Simulation summary

According to PBEsol on HSE06 geometries, technetium substituting for aluminum in wurtzite AlN (charge +1, spin 1/2, about Cs symmetry, nucleus: Al with 4 N at 1.87 to 1.91 Å, 3.16 Å from the atom with the most spin, mean of 2 alike) (remark: the isotropic part lacks core polarization) has an isotropic ²⁷Al hyperfine coupling a of 17.7 MHz and an axial ²⁷Al hyperfine coupling b (A∥ = a + 2b) of 1.89 MHz.

At the DFT-HSE06 level, nitrogen substituting for oxygen complexed with a vacant oxygen site in theta-Al$_2$O$_3$ (C2/m) (charge 0, spin 1/2, on the O site with 3 Al at a mean 1.83 Å and the O site with 4 Al at a mean 1.93 Å, about Cs symmetry, nucleus: Al with 4 O at 1.87 to 1.95 Å and 1 N at 1.89 Å, 3.43 Å from the atom with the most spin, mean of 2 alike) (remark: this charge is never the stable one; the isotropic part lacks core polarization) shows an isotropic ²⁷Al hyperfine coupling a of 5.16 MHz and an axial ²⁷Al hyperfine coupling b (A∥ = a + 2b) of 3.87 MHz.